First-principles data

formula; space group; system; theory; remark; result
amorphous SiO2 with 4.1 OH/nm²; -; "reaction O-H* + Ti(NMe2)4 → O-Ti(NMe2)3* + HNMe2 (Ti(NMe2)4 = tetrakis(dimethylamido)titanium) at a full inhibitor layer of bis(dimethylamino)dimethylsilane (bound by SiMe2(NMe2)2 + H* → SiC4H12N* + C2H7N; 2.1 per nm²), less one molecule per cell,, supercell area 1.45 nm², p_gas = 10 Pa"; transition-state theory on HSE06-D3(BJ)//r2SCAN+rVV10; "not checked against measurements; one patch of a glass that a learned potential made; the reference layer relaxed to a lower form; the slab has a lower form; with estimated vibrations"; "Arrhenius activation energy referenced to the adsorbed state at 250 °C 0.07 eV; decadic logarithm of the rate coefficient in s⁻¹ for reaction out of the adsorbed state at 250 °C 11.1; common logarithm of the rate coefficient for the reverse process (per second) at 250 °C 7.8; log10 of the reactive sticking probability at 250 °C -1.0"
splitting of surface-bound NO into adsorbed nitrogen and oxygen atoms on Al-terminated CuAl2(001) in the θ phase; -; -; RPBE//rev-vdW-DF2; not checked against measurements; ΔE_r (each adsorbed species calculated separately) -3.51 eV
adsorbate-free Ir (111) facet; -; "surface Ir atom (bonded to 9 Ir, and to N of the adsorbate; 0.1 Å above the adsorbate-free surface's top heavy atom; one of 3 alike) beside intact adsorbed NO, surface coverage 0.98 nm⁻²"; r2SCAN on r2SCAN+rVV10 geometries; -; "atoms-in-molecules (AIM) charge on Ir in the ground state 0.10 e; Bader atomic charge q(Ir) in the core-hole final state, hole charge counted -0.05 e"
MgAl2O4 spinel; Fd-3m; interstitial N; r2SCAN with HSE06 band edges; "a lower state may be missing; an unsure finite-size correction; the host's gap may be too narrow"; "(3+/+) level relative to the valence band maximum 1.39 eV; (3+/+) level's depth below the conduction band minimum 5.79 eV; (-/3-) level relative to the valence band maximum 5.92 eV; (-/3-) level's depth below the conduction band minimum 1.27 eV"
ion-pair production in the gas phase (e + SiFClBr2 → SiClBr2⁺ + F⁻ + e); -; -; CCSD(T)//ωB97X-D3(BJ); not checked against measurements; minimum energy thermochemically required for the reaction at 0 K 10.83 eV
Ge; Fd-3m; intrinsic stacking fault on (111), under 2% compressive biaxial strain in the plane; r²SCAN; not checked against measurements; fault energy per unit area 58.9 mJ/m²
a-BN (sp²); -; one Ne atom, single-cell bottleneck in a ring containing 7 boron and 7 nitrogen atoms, center-to-nearest-atom distance 1.63 Å in the pristine glass, closest approach 2.33 Å between Ne and N; r2SCAN+rVV10; "not checked against measurements; the glass is a bond-switching model; bonds of the glass change"; "permeation barrier (highest point on the lowest-barrier path through the glass, relative to the free gas) 1.56 eV; E_a for diffusion (highest transition state on the easiest route through the glass vs. the most stable site) 1.75 eV; zero-point energy correction to the permeation barrier 0.04 eV"
second intermediate in the aqueous cleavage of the Ge-N bond of Ge(OH)3-NHGe(OH)3 (a cluster model of the oxidised surface of a nitride of Ge) by water; -; "3 further explicit waters, in pure water, associative path; at this point: adduct"; B3LYP-D4/C-PCM; -; internuclear distance of the scissile Ge–N bond to the leaving group 2.095 Å
sinoite (N2OSi2); -; O_N–V_Si center, charge 0, spin 1/2, about C1 symmetry, nucleus: Si with 1 O at 1.61 Å and 3 N at 1.69 to 1.79 Å, 2.51 Å from the atom with the most spin; HSE; the isotropic part lacks core polarization; "²⁹Si A-tensor principal component of least magnitude -10.9 MHz; ²⁹Si A-tensor principal component of second-largest magnitude -11.9 MHz; largest-magnitude principal value of the ²⁹Si hyperfine tensor -16.9 MHz"
a free-standing (111) film of 2 cation layers cut from non-polar orthorhombic (Pbcn) ZrO2; -; indexed on a 5.0 × 5.6 × 5.2 Å cell, bare; HSE06 on r2SCAN+rVV10 geometries; not checked against measurements; ΔE_bulk of the parent phase relative to the m-phase (P21/c) 112.1 meV per cation
rearranged form of bare β-Si3N4(0001), after replacing 2.0 N per nm² by 3 Cl each; -; removal of one surface atom as SiCl4(g), 1.50 nm² cell; HSE06//r2SCAN+rVV10; "not checked against measurements; a rebuilt layer, which a real surface needn't reach; an upper bound"; E_removal (easiest site found, any ligands from the surface) 8.79 eV
reaction Mo((CH3)3CN)2(CH3NCH2)(N(CH3)2)* → Mo((CH3)3CN)2(N(CH3)2)* + CH3NCH2* on Si-terminated hexagonal MoSi2(10-11); -; -; RPBE//rev-vdW-DF2; this method puts whole depositions too far uphill; ΔE_r (each adsorbed species calculated separately) -1.45 eV